Compound, Symmetry, Functional, Formation energy [eV per atom]
Ce₃U₂O₈N₂, No. 12, r2SCAN+U, -3.24